DFT results

Within PBE+U, a (11-20) slab of AlZnScO4 [R3m, rhombohedral] (8.0-Å-thick slab) (remark: doubtful: it includes the strain energy of another functional's geometry) is found to have a surface energy per unit area of 1.1 J m-2. ZrHfO4 [P2_1/m, monoclinic] was studied in WC, where its calculated E_gap equals 4.2 eV. Within vdW-DF, Mo2NbS6 [Cm, monoclinic] (remark: doubtful) is found to have a DOS near EF (about ±0.4 eV) of 0.335 states/eV per atom. Within HSE06@PBE, the (10-10) surface of wurtzite ZnS [P63mc] (13.1 Å film) is found to have an E_vac − E_VBM of 6.8 eV. As measured, ZnS (phase not stated) has an ionisation energy of 7.5 eV (photothreshold). A (010)-cut slab of Zn2MgS3 (around 12 Å thick, {110} surface in the parent cubic setting, substitutional Te on the outermost S sites) was studied in PBE+D3(BJ), where its EA equals 3.2 eV. Within PET-OMat-S (machine-learned potential), a neutral Au-on-Co antisite in Co3Au [Pm-3m] (32-atom cell, Co-rich) is found to have a ΔEf of -0.1 eV. Within PET-OMat-S (machine-learned potential), ScLaH4 [R-3m, rhombohedral] is found to have a bulk modulus of 69 GPa. Within PBEsol, neutral v_N (site 1 of 8) in GeSi5N8 [Pm, monoclinic] (simulation box of 28 atoms) is found to have a total spin moment ms of the cell of 0.957 Bohr magnetons and a largest atomic spin magnetic moment of 0.196 Bohr magnetons.